Calculated properties

r2SCAN predicts that a S interstitial defect in tetragonal Ta in P42/mnm (S at its preferred site, with 7 Ta in its coordination shell) has a minimum S-Ta distance of 2.23 Å and a distance between the S atom and the closest Ta site of the perfect lattice of 1.65 Å.